Computed values

With GGA-PBEsol, we obtain for rhombohedral LiScBi2O6 (lithium scandium bismuth oxide) (R3, #146) a calculated direct gap E_g,dir of 0.828 eV.

Calculations on monoclinic PdPtSn2S6 (palladium platinum tin sulfide) (Cm, #8) with HSE12 yield a calculated direct gap E_g,dir of 2.650 eV.